Simulation summary

Crystal, Symmetry, Case, Theory, Remark, Result
TiCr2, Fd-3m, "Fe substituting for Ti, sublattice concentration 1/8", DFT-r2SCAN, -, D(E) averaged from about 0.4 eV below to about 0.4 eV above E_F 0.693 states/eV per atom; spin polarisation in the vicinity of the Fermi level 17.86 %; net spin magnetic moment per cell 3.789 Bohr magnetons; maximum spin magnetic moment on a single atom 3.009 Bohr magnetons
NbMoSn4, I4/mcm, "Sb substituting for Sn, sublattice concentration 1/16", optB88-vdW, -, D(E) averaged from about 0.4 eV below to about 0.4 eV above E_F 0.598 states/eV per atom
Ni3InSn2, P6/mmm, "Mg substituting for In, sublattice concentration 1/6", DFT-PBEsol, -, D(E) averaged from about 0.4 eV below to about 0.4 eV above E_F 0.430 states/eV per atom
MgLa2Ni3Sb4, P-4m2, "neutral Mg antisite on the Sb site (site 3 of 3), 30-atom simulation cell", DFT-PBEsol, -, D(E) averaged from about 0.4 eV below to about 0.4 eV above E_F 0.412 states/eV per atom
PdPtGe, P4/nmm, "neutral He interstitial, 24-atom cell", DFT-r2SCAN, -, D(E) averaged from about 0.4 eV below to about 0.4 eV above E_F 0.200 states/eV per atom
ScHf5Si4, P4/m, "neutral vacant Hf site (6-fold site), 40-atom simulation cell", r²SCAN+SOC, -, D(E) averaged from about 0.4 eV below to about 0.4 eV above E_F 0.663 states/eV per atom
HfZr2AlN, Cmcm, -, DFT-r2SCAN, -, "D(E) averaged from about 0.4 eV below to about 0.4 eV above E_F 0.518 states/eV per atom; arithmetic mean of the Voigt and Reuss shear moduli 98.92 GPa; E_VRH 243.4 GPa; energy of mixing ΔE_mix (reference states: Hf3AlN and Zr3AlN, both in space group Cmcm) 3.274 meV/atom; ν_H 0.230; isotropic aggregate V_P 6.036 km s⁻¹"
Y4BiTe3, I4/mmm, -, DFT-HSE06, -, D(E) averaged from about 0.4 eV below to about 0.4 eV above E_F 0.459 states/eV per atom
SnTiNb2S8, C2, -, vdW-DF3-opt2, -, D(E) averaged from about 0.4 eV below to about 0.4 eV above E_F 0.438 states/eV per atom
TiMo2NbTe3Se5, Pm, -, r²SCAN+rVV10, -, "D(E) averaged from about 0.4 eV below to about 0.4 eV above E_F 0.611 states/eV per atom; energy of mixing ΔE_mix (reference states: TiMo2NbSe8 and TiMo2NbTe8, both in space group Pmm2) 15.57 meV/atom"
T′-La2CuO4, I4/mmm, -, DFT-PBEsol, -, D(E) averaged from about 0.4 eV below to about 0.4 eV above E_F 0.279 states/eV per atom
SrAgSi, P6_3/mmc, "neutral vacant Ag site, 24-atom simulation cell", DFT-PBEsol, -, D(E) averaged from about 0.4 eV below to about 0.4 eV above E_F 0.771 states/eV per atom
Hf5Si3, P-31m, "Mo substituting for Hf (8-fold site), 1 in 30", r²SCAN+SOC, -, D(E) averaged from about 0.4 eV below to about 0.4 eV above E_F 0.460 states/eV per atom
MgLa2Zn4In3, C222, "Pb substituting for In (4-fold site), sublattice concentration 1/9", DFT-PBEsol, -, D(E) averaged from about 0.4 eV below to about 0.4 eV above E_F 0.371 states/eV per atom
Ti2Ni12AlGa, I4/mmm, -, DFT-PBEsol, -, "D(E) averaged from about 0.4 eV below to about 0.4 eV above E_F 0.802 states/eV per atom; arithmetic mean of the Voigt and Reuss shear moduli 97.42 GPa; E_VRH 253.4 GPa; highest Gamma-point phonon wavenumber of the calculated cell 340.4 cm^-1; energy of mixing ΔE_mix (reference states: TiNi6Ga and TiNi6Al, both in space group P4/mmm) 0.758 meV/atom; ν_H 0.301"
SrMoF6, Fm-3m, "neutral vacant Mo site, 32-atom simulation cell", TM, "doubtful: the average over energy may be far from the value at the Fermi level itself, and can even change the other way", D(E) averaged from about 0.4 eV below to about 0.4 eV above E_F 0.761 states/eV per atom
BaPd2Cu3, P6/mmm, -, DFT-r2SCAN, -, D(E) averaged from about 0.4 eV below to about 0.4 eV above E_F 0.287 states/eV per atom
Ca2Zn4Ga3Al, C222, "Pb substituting for Ga (5-fold site), sublattice concentration 1/9", r²SCAN+rVV10, -, D(E) averaged from about 0.4 eV below to about 0.4 eV above E_F 0.296 states/eV per atom
In4GaAlSb6, C2, "Cd substituting for In (site 2 of 4), sublattice concentration 1/12", DFT-r2SCAN, -, D(E) averaged from about 0.4 eV below to about 0.4 eV above E_F 0.367 states/eV per atom
Y8Bi3SbTe4, R-3m, "Se substituting for Te (site 1 of 2), sublattice concentration 1/8", DFT-r2SCAN, -, D(E) averaged from about 0.4 eV below to about 0.4 eV above E_F 0.407 states/eV per atom
Lu5Si3, P6_3/mcm, "As substituting for Si, As doping level: 8.33%", HISS, -, D(E) averaged from about 0.4 eV below to about 0.4 eV above E_F 0.377 states/eV per atom
B2 IrAl, Pm-3m, "Pb substituting for Al, Pb doping level: 12.5%", rev-vdW-DF2, -, D(E) averaged from about 0.4 eV below to about 0.4 eV above E_F 0.579 states/eV per atom
Hf2GeAs3, P-4m2, "neutral vacant As site (5-fold site), 24-atom simulation cell", vdW-DF3-opt1, -, D(E) averaged from about 0.4 eV below to about 0.4 eV above E_F 0.320 states/eV per atom
L10 CoPt, P4/mmm, "Ir substituting for Pt, 25% Ir", DFT-HSE06, doubtful: the cell isn't fully relaxed, D(E) averaged from about 0.4 eV below to about 0.4 eV above E_F 0.268 states/eV per atom; spin polarisation in the vicinity of the Fermi level -0.74 %; net spin magnetic moment per cell 10.76 Bohr magnetons; maximum spin magnetic moment on a single atom 2.453 Bohr magnetons